According to r²SCAN ΔSCF on HSE06 geometries, a Si atom (bonded to 3 O at 1.62 to 1.64 Å and 1 Si at 2.41 Å; 1.2 Å from the defect's centre; 2.6 Å into the amorphous SiO2 from the interface) at an O vacancy (charge 0; 3.4 Å into the amorphous SiO2 from the interface) in a stack of SiO₂/Si(110) interface (remark: atoms' shifts narrowly missed their lab check; one small model of the interface; the frozen core made Si's shifts 12% too large in test molecules) has a Si 2p binding energy shift with respect to the same atom without the defect of -0.59 eV.